DFT results

Formula & Symmetry & Case & Functional & Ionization potential [eV] \\
\hline
Pb$_{6}$S$_{5}$Se(110) surface & P2/m & 11.1 Å thick & BLYP & 4.50 \\
rock-salt SrTe(110) surface & Fm-3m & 4.7 Å thick & HSE06+D3(BJ) & 5.11 \\
monoclinic InGaO$_{3}$(100) surface & C2/m & 6.4 Å thick & GGA-PBE & 6.84 \\
CdZn$_{4}$Te$_{5}$(11-20) surface & R3m & 8.7 Å thick & DFT-LDA & 5.37 \\